formula & space group & case & functional & remark & result \\
\hline
VMo3Te8 & P-6m2, hexagonal & Vac_Te^0 (site 3 of 4), 36-atom host supercell & DFT (LDA) & doubtful: the moment doesn't fit the electron count, so bands are partly filled on this k-mesh & calculated energy gap between occupied and unoccupied states 0.000 eV \\
AlFe2Mn & I4/mmm, tetragonal & vanadium-for-iron substitution, on 1 of 16 sublattice sites & BEEF-vdW & doubtful: the moment doesn't fit the electron count, so bands are partly filled on this k-mesh & total spin magnetic moment of the cell 2.092 μB; largest single-site spin moment (m_max) 2.223 μB \\
AlZnSiN3 & P1, triclinic & Pb_Al, on 1 of 6 sublattice sites & DFT-r2SCAN & - & calculated largest gap near E_F 1.609 eV; calculated energy gap between occupied and unoccupied states 0.326 eV \\
PbSnSe2 & R3m & sheet, 2 layers & rVV10 & doubtful & work function φ 5.53 eV \\